Computed values

At the r²SCAN level, BaZrO3 (Pm-3m) (cubic perovskite structure, in tension along [100], other stresses relaxed) (remark: not checked against measurements; approximate; only a few wavevectors were tested) shows a true stress at the onset of the first instability (soft phonon mode) of 7.25 GPa and a critical engineering tensile strain εc for the first lattice instability of 3.0 %.

At the r²SCAN level, CuBe (Pm-3m, no. 221) (tensile axis ∥ [110], all other σij = 0) (remark: not checked against measurements; approximate; only a few wavevectors were tested) shows a true stress at the onset of the first instability (soft phonon mode) of 13.3 GPa and a critical engineering tensile strain εc for the first lattice instability of 6.3 %.